According to DFT (r2SCAN), Sr$_2$Pd$_3$Ge$_4$Si in P$\bar{4}$m2, No. 115 has a ħω_p of 4.30 eV, an rms band velocity at the Fermi level of 6.18 ×10⁵ m/s, a λ × ρ$_0$ of 17.6 ×10⁻¹⁶ Ω m², a lowest free-carrier plasma energy of 2.24 eV, a Drude plasma energy (maximum over directions) of 5.03 eV and a resistivity × MFP along the best axis of 13.1 ×10⁻¹⁶ Ω m².

At the DFT (r2SCAN) level, Zr$_2$PtIn in P4/mmm, No. 123 shows a ħω_p of 4.34 eV, an rms band velocity at the Fermi level of 4.68 ×10⁵ m/s, a λ × ρ$_0$ of 13.2 ×10⁻¹⁶ Ω m², a lowest free-carrier plasma energy of 4.17 eV, a Drude plasma energy (maximum over directions) of 4.42 eV and a resistivity × MFP along the best axis of 12.4 ×10⁻¹⁶ Ω m².

According to DFT (r2SCAN), Gd$_5$Ru$_2$ in C2/c, No. 15 has a ħω_p of 1.95 eV, an rms band velocity at the Fermi level of 2.26 ×10⁵ m/s, a λ × ρ$_0$ of 31.8 ×10⁻¹⁶ Ω m², a lowest free-carrier plasma energy of 1.68 eV, a Drude plasma energy (maximum over directions) of 2.07 eV and a resistivity × MFP along the best axis of 28.7 ×10⁻¹⁶ Ω m².

According to DFT (r2SCAN), CuAu II has a ħω_p of 7.34 eV, an rms band velocity at the Fermi level of 10.6 ×10⁵ m/s, a λ × ρ$_0$ of 10.3 ×10⁻¹⁶ Ω m², a lowest free-carrier plasma energy of 7.26 eV, a Drude plasma energy (maximum over directions) of 7.45 eV and a resistivity × MFP along the best axis of 10.1 ×10⁻¹⁶ Ω m².

According to DFT (r2SCAN), LuPdSn in P$\bar{6}$2m, No. 189 has a ħω_p of 3.53 eV, an rms band velocity at the Fermi level of 5.03 ×10⁵ m/s, a λ × ρ$_0$ of 20.8 ×10⁻¹⁶ Ω m², a lowest free-carrier plasma energy of 2.66 eV, a Drude plasma energy (maximum over directions) of 4.83 eV and a resistivity × MFP along the best axis of 11.1 ×10⁻¹⁶ Ω m².

At the DFT (r2SCAN) level, WFe$_4$Rh in F$\bar{4}$3m, No. 216 shows a ħω_p of 3.20 eV, an rms band velocity at the Fermi level of 2.90 ×10⁵ m/s, a λ × ρ$_0$ of 15.0 ×10⁻¹⁶ Ω m² and a current spin polarization of 10 %.

According to DFT (r2SCAN), Ni$_6$RhZn$_2$ in C2/m, No. 12 has a ħω_p of 4.58 eV, an rms band velocity at the Fermi level of 3.22 ×10⁵ m/s, a λ × ρ$_0$ of 9.96 ×10⁻¹⁶ Ω m², a lowest free-carrier plasma energy of 4.41 eV, a Drude plasma energy (maximum over directions) of 4.75 eV and a resistivity × MFP along the best axis of 9.42 ×10⁻¹⁶ Ω m².

At the DFT (r2SCAN) level, ordered Na$_{0.5}$Li$_{2.5}$Sn$_2$ in R3m, No. 160 shows a ħω_p of 2.72 eV, an rms band velocity at the Fermi level of 5.16 ×10⁵ m/s, a λ × ρ$_0$ of 36.8 ×10⁻¹⁶ Ω m², a lowest free-carrier plasma energy of 2.45 eV, a Drude plasma energy (maximum over directions) of 2.84 eV and a resistivity × MFP along the best axis of 36.0 ×10⁻¹⁶ Ω m².

At the r²SCAN+rVV10 level, Ba6AsS2I3 in C2/m shows a ħω_p of 2.86 eV, an rms band velocity at the Fermi level of 5.49 ×10⁵ m/s, a λ × ρ$_0$ of 34.2 ×10⁻¹⁶ Ω m², a lowest free-carrier plasma energy of 2.54 eV, a Drude plasma energy (maximum over directions) of 3.05 eV and a resistivity × MFP along the best axis of 31.3 ×10⁻¹⁶ Ω m².

At the DFT (r2SCAN) level, CuAu$_4$Al$_2$ in R$\bar{3}$m, No. 166 shows a ħω_p of 6.89 eV, an rms band velocity at the Fermi level of 11.4 ×10⁵ m/s, a λ × ρ$_0$ of 12.4 ×10⁻¹⁶ Ω m², a lowest free-carrier plasma energy of 5.07 eV, a Drude plasma energy (maximum over directions) of 7.63 eV and a resistivity × MFP along the best axis of 10.4 ×10⁻¹⁶ Ω m².

According to DFT (r2SCAN), Na$_2$U$_2$ZrS$_6$ in C2/m, No. 12 has a ħω_p of 0.66 eV, an rms band velocity at the Fermi level of 2.09 ×10⁵ m/s, a λ × ρ$_0$ of 274 ×10⁻¹⁶ Ω m², a lowest free-carrier plasma energy of 0.24 eV, a Drude plasma energy (maximum over directions) of 0.81 eV and a resistivity × MFP along the best axis of 183 ×10⁻¹⁶ Ω m².

According to DFT (r2SCAN), LaAu$_2$InAl in P4/nmm, No. 129 has a ħω_p of 5.05 eV, an rms band velocity at the Fermi level of 6.27 ×10⁵ m/s, a λ × ρ$_0$ of 13.0 ×10⁻¹⁶ Ω m², a lowest free-carrier plasma energy of 4.39 eV, a Drude plasma energy (maximum over directions) of 5.35 eV and a resistivity × MFP along the best axis of 11.4 ×10⁻¹⁶ Ω m².